According to ωB97X-D3(BJ), the reactant complex of the gas-phase ligand exchange SiHCl(CH3)2 + AlH3 → SiH2ClCH3 + AlH2(CH3) (singlet) has an Al-C bond distance (bond that forms during the reaction) of 3.67 angstrom and a Mayer bond order of the new Al–C bond made by the reaction of 0.00.
At the ωB97X-D3(BJ) level, the reactant complex of the gas-phase ligand exchange Ti(N(CH3)2)3Cp + AlCl3 → Ti(N(CH3)2)3Cl + AlCpCl2 (singlet) shows an Al-C bond distance (bond that forms during the reaction) of 3.95 angstrom and a Mayer bond order of the new Al–C bond made by the reaction of 0.00.
At the ωB97X-D3(BJ) level, the transition state of the gas-phase ligand exchange Pt(MeCp)(CH3)3 + Al(C2H5)3 → Pt(C2H5)(MeCp)(CH3)2 + Al(C2H5)2(CH3) (singlet path, step 2 of 2) shows an Al-C bond distance (bond that forms during the reaction) of 1.99 angstrom and a Mayer bond order of the new Al–C bond made by the reaction of 0.92.
At the ωB97X-D3(BJ) level, the product complex for the gas-phase ligand-exchange reaction AlH(CH3)2 + BBr3 → AlH(CH3)Br + BBr2CH3 (singlet) shows an Al-C bond length (bond that breaks during the reaction) of 3.65 angstrom, an Al-C Mayer bond order (bond broken by the reaction) of 0.00, a B-Br bond length (bond that breaks during the reaction) of 3.94 angstrom, a B-Br Mayer bond order (bond broken by the reaction) of 0.00, an Al-Br bond distance (bond that forms during the reaction) of 2.25 angstrom and a Mayer bond order of the new Al–Br bond made by the reaction of 1.17.